Calculated properties

PBE0-D3(BJ) on r2SCAN+rVV10 geometries gives the reaction P-O + NH3 → P-NH2 + H-O of one molecule with one P-O bond in borophosphosilicate glass with three B and two P to 14 Si (modelled as Si28B6P4O75) (at one 1.56 Å bond picked for a low transition state, with the attacked P bonded to 4 O, and the leaving O to 1 B and 1 P at an angle of 110° to the bond) (remark: the glass is a bond-switching model; the highest of 2 saddles) a calculated Γ-point band gap of the cell at the transition state of 7.07 eV.

rev-vdW-DF2//r2SCAN+rVV10 gives the reaction Mo(MeCp)(CO)2(NO) → O* + C8H7MoNO2* (Mo(MeCp)(CO)2(NO) = dicarbonyl(methylcyclopentadienyl)(nitrosyl)molybdenum) at a full inhibitor layer of butanethiol (bound by BuSH → C4H9* + S* + ½ H2; 2.7 per nm²), less one molecule per cell, on bare W(110) (1.48 nm² cell) (remark: not checked against measurements; other bonds change too) an adsorbed-product state energy with respect to the isolated reactants of -8.33 eV.

scalar-relativistic CCSD(T) gives the isolated neutral P–Sr diatomic system (head-on impact, CM-frame energies, lowest electronic state obtained) (remark: not checked against measurements) an apsis of the collision at 1 eV of 2.103 Å, an apsis of the collision at 3 eV of 1.918 Å, an apsis of the collision at 10 eV of 1.633 Å, an apsis of the collision at 30 eV of 1.344 Å, an apsis of the collision at 100 eV of 1.049 Å and an apsis of the collision at 300 eV of 0.769 Å.

r2SCAN+rVV10 predicts that the etch step (*O)3Si(OH) + FNO(g) → (*O)3SiF + OH(NO)(g) (FNO replacing OH) on α-cristobalite SiO2(101) with 4.9 single Si-OH groups per nm² (surface unit cell of 1.63 nm²) (remark: this method missed its lab check on barriers; a lower path may exist) has a barrier height measured from the adsorbed state of 0.64 eV, a relative energy of the transition state, with the separated reactants as zero of 0.14 eV, a transition-state energy relative to the adsorbed products of 0.96 eV and an effective barrier including desorption, defined as the largest rise from any state to a later state of 0.64 eV.

rev-vdW-DF2//r2SCAN+rVV10 predicts that the etch step (*Si)2SiF2 → the surface without it + SiF2(g) (SiF2 leaving; once the site has reacted with 1 F2) on Si(111) with one F bonded to every outermost Si atom (surface unit cell of 1.15 nm²) (remark: r2SCAN+rVV10 missed its lab check on desorption; an adsorbed atom starts beneath the surface; other bonds change too) has a ΔE_rxn (to separated products) of 2.10 eV and an energy to desorb the gaseous product of 0.20 eV.

harmonic transition-state theory on optB88-vdW//rev-vdW-DF2 predicts that the reaction cyclo[C(CH2CH3)CH2CH2CH2CH]* → cyclo[C(CH2CH3)CH2CH2CHCH]* + H* on Al-terminated RuAl(100) (remark: the same calculation in rev-vdW-DF2 missed its lab check on barriers) has a log10 of the forward rate coefficient in s⁻¹ at 200 °C of 4.8, a log10 of the forward rate coefficient in s⁻¹ at 300 °C of 6.3, a log10 of the forward rate coefficient in s⁻¹ at 400 °C of 7.4, a log10 of the site-normalized backward rate constant in s⁻¹ at unit coverages, 300 °C of 5.9 and a base-10 logarithm of the reactive sticking coefficient at 300 °C of -2.1.

optB88-vdW//rev-vdW-DF2 predicts that the reaction Ir(EtCp)* + O* → Ir* + cyclo[C(CH2CH3)(O)CHCHCHCH]* on Ir(111) (remark: the same calculation in rev-vdW-DF2 missed its lab check; the saddle is only one stage's, and another may be higher; the barrier may be too low, as DFT didn't follow the whole path; DFT didn't follow the whole path) has an ETS − EIS, with the reactants adsorbed separately as the initial state of 2.25 eV.

transition-state theory on optB88-vdW//r2SCAN+rVV10 gives the reaction SiMe3(NMe2) → SiMe3* + NMe2* (SiMe3(NMe2) = (dimethylamino)trimethylsilane) on m-ZrO2(-111) hydroxylated with 4.5 bridging OH nm⁻² (lateral cell area 1.33 nm², under 10 Pa of gas) (remark: r2SCAN+rVV10 missed its lab check on sticking probabilities; includes a rearrangement of the surface; the product can fall back, so it assumes a further step that takes 1 s; the saddle may be that of another motion; with estimated vibrations) a log10 of the net rate per site in s⁻¹ at 150 °C, ignoring competing reactions of -7.2, a log10 of the net rate per site in s⁻¹ at 250 °C, ignoring competing reactions of -8.8, a log10 of the net rate per site in s⁻¹ at 350 °C, ignoring competing reactions of -9.9 and a log10 of the net rate per site in s⁻¹ at 450 °C, ignoring competing reactions of -10.7.

r2SCAN+rVV10 predicts that the reaction ZrH2* + F* + H2(g) → ZrH3* + HF(g) at a top Zr atom (originally bonded to already come out onto the surface, 6.4 Å from its site, and has 6 F) on fluorinated m-ZrO2(-111), F areal density 18.0 × 10¹⁴ cm⁻² (restructured surface, 1.33 nm² supercell) (remark: not checked against measurements; includes a rearrangement of the surface; the surface has many rebuilt forms, and lower ones may exist; the surface is metastable, as it has a lower form) has a ligand uptake energy (negative = exothermic) of 1.79 eV.

HSE06//r2SCAN+rVV10 predicts that the removal of one surface atom as NH3(g) on H/AlN(10-10) with 19.4 H atoms nm⁻² adsorbed on the originally clean surface (surface unit cell of 0.93 nm²) (remark: not checked against measurements; a rebuilt layer, which a real surface needn't reach; an upper bound) has a removal energy at the easiest site found, with any ligands taken from the surface of 0.69 eV.

B2GP-PLYP-D3(BJ)//ωB97X-D3(BJ) gives the gas-phase dissociative ionization e⁻ + SnF3Br → SnF3 + Br⁺ + 2 e⁻ (remark: not checked against measurements) a reaction threshold energy from thermochemistry at 0 K of 14.71 eV.

r²SCAN predicts that polar orthorhombic (Pca21) ZrO2 with In on 6.25% of the cation sites and compensating vacancies on 1.56% of the O sites (one Zr30In2O63 quasi-random supercell as a single-domain (111) film, equibiaxial strain of 0%, Voigt axes set with 1 on the long axis and 3 on the polarization vector counted from the fluorite structure) (remark: not checked against measurements) has a stiffness tensor element c11 of 336 GPa, a stiffness tensor element c22 of 376 GPa, a stiffness tensor element c33 of 379 GPa, a stiffness tensor element c23 of 128 GPa, a stiffness tensor element c13 of 103 GPa and a stiffness tensor element c12 of 133 GPa.

RPBE + Boltzmann transport predicts that rock-salt SnP in Fm-3m, #225 (remark: the same calculation in r2SCAN missed its lab check) has a ρph(295 K) of 10.8 μΩ·cm, a ρph(373 K) of 13.9 μΩ·cm and a ρph(673 K) of 25.5 μΩ·cm.

RPBE gives HfO2 in P2_1/c, #14 (baddeleyite-type, a < b < c setting, β = 100°, [001] compression with zero transverse and shear stresses) a compressive true stress σ_true at 0.8% compressive strain of 1.82 GPa, a compressive true stress σ_true at 2% compressive strain of 4.25 GPa, a compressive true stress σ_true at 4% compressive strain of 8.01 GPa, a compressive true stress σ_true at 6% compressive strain of 11.6 GPa, a compressive true stress σ_true at 8% compressive strain of 15.2 GPa and a compressive true stress σ_true at 10% compressive strain of 18.5 GPa.

r²SCAN predicts that near-interface Ge dangling bond (back bonds: 2 Ge, 1 O) in GeO2 on Ge(001) (0.9 Å into the Ge from interface 1, total charge 0, reaction: Ge-H + H′2 → Ge-H′ + HH′) (remark: one path at one site in one model; an end point may not be fully relaxed; not checked against measurements) has an initial-state energy relative to the isolated neutral passivated site and gas-phase H2 of 0.36 eV.

r2SCAN on r2SCAN+rVV10 geometries gives a free-standing brookite TiO2 nanosheet with (100) faces and 6 cation layers (clean surfaces, biaxial strain ε = +2%, indices of the 9.2 × 5.4 × 5.1 Å bulk cell) (remark: not checked against measurements) an E_surf (mean of both faces, relative to the equally strained crystal) of 0.99 J m-2 and a magnitude of the vacuum-level step across the film of 0.00 eV.

r2SCAN+rVV10 on r2SCAN geometries gives one Ga interstitial in phosphorus-doped silica glass with one P per eight Si (q = +1, EF = Eg/2 above the VBM, average of the lowest-energy sites of all cells) (remark: not checked against measurements; the glass is a bond-switching model) a solution energy with respect to elemental bulk Ga of 0.48 eV and a solution energy referenced to the isolated Ga atom of -2.55 eV.

HSE06 on r2SCAN+rVV10 geometries gives polar Pca2₁ ZrO2 with cation-site fractions of 6.25% Lu and 6.25% Nb (stress-free, one SQS (Zr28Lu2Nb2O64), homogeneous switching, polar layers become spacers and spacers become polar) (remark: the band's highest image may be no saddle; another path to the same state is lower) a calculated bandgap (at the transition state) of 5.17 eV.

r2SCAN+rVV10 predicts that the reaction Si-CH3 + HCl → Si-Cl + CH4 of one molecule with one Si-CH3 bond in amorphous organosilicate dielectric (SiCOH) averaging 0.67 methyl groups per silicon atom (simulated as Si27C18O45H54) (one representative 1.85 Å Si–C bond, first shell of attacked Si: 3 O + 1 C, of leaving C: 3 H + 1 Si at 108°, 112° and 113° from the bond, values for the reacted structure) (remark: the glass is a bond-switching model) has a distance between the attacked Si and the Cl of the molecule of 2.04 Å.

PBEsol + dilute-defect thermodynamics predicts that PtAl in P2_13, #198 (0.2 at% Pt above stoichiometry) (remark: the same calculation in r2SCAN missed its lab check on diffusion in compounds) has a sum of effective vacancy formation energy and migration energy for diffusion via Al vacancies at 300 °C of 2.14 eV, a sum of effective vacancy formation energy and migration energy for diffusion via Pt vacancies at 300 °C of 4.72 eV, an effective activation energy for diffusion via the Al antisite-vacancy pair at 300 °C (formation + migration) of 8.57 eV, an effective activation energy for diffusion via the Pt antisite-vacancy pair at 300 °C (formation + migration) of 2.00 eV, a total effective activation energy Q for diffusion by Al_i at 300 °C, sum of interstitial formation and migration terms of 5.92 eV and a total effective activation energy Q for diffusion by Pt_i at 300 °C, sum of interstitial formation and migration terms of 4.27 eV.

scalar-relativistic r2SCAN predicts that the isolated neutral He–Pt diatomic system (lowest-energy state found, μ > 0 for Pt(δ+) polarity) has an electric dipole moment μ(r = 1.4 Å) of 0.47 D, an electric dipole moment μ(r = 1.5 Å) of 0.37 D, an electric dipole moment μ(r = 1.6 Å) of 0.28 D, an electric dipole moment μ(r = 1.8 Å) of -1.50 D, an electric dipole moment μ(r = 2 Å) of -1.13 D and an electric dipole moment μ(r = 2.2 Å) of -0.81 D.

LDA gives Ge-alloyed polar Pca2₁ Hf0.5Zr0.5O2 with Ge on 6.25% of cation sites (-1% biaxially strained (001) film, disorder represented by a single Hf15Zr15Ge2O64 SQS, concerted polarization flip along the tetragonal pathway) (remark: not checked against measurements) a polarisation switching barrier of 36.8 meV per formula unit, an energy of the switched state relative to the initial state, with the dopant sites unchanged of 9.5 meV per formula unit and a Psp (half the switching charge along c) of 52.4 μC/cm2.

ωB97M-V//ωB97X-D3(BJ) gives gas-phase cleavage of RhCl(CO)⁺ into RhCl and CO with charge retention on CO (remark: not checked against measurements) a D(0 K) of 6.81 eV.

r2SCAN+rVV10 predicts that a wurtzite-phase Al0.75Y0.25N (0001) layer between two grounded Si-terminated CoSi2 (111) contacts (8 cation planes thick, ordered alloy with zigzag chains of the rarer cation, fluorite-type CoSi2 strained to fit the film, abrupt single-domain model) (remark: not checked against measurements) has a principal strain ε_min of the electrode constrained to the film lattice (negative if compressive) of -1.0 % and a principal strain ε_max of the electrode constrained to the film lattice (negative if compressive) of 2.9 %.